{"formula": "CN2Ti3(001) surface", "sg": "Immm", "case": "9.1 Å thick film", "xc": "WC", "remark": "doubtful: it includes the strain energy of another functional's geometry", "surface energy γ [J/m²]": 3.07}
{"formula": "Al3AsGaP3", "sg": "Cm", "xc": "DFT (PBEsol)", "mean atomic volume [Å3/atom]": 20.9}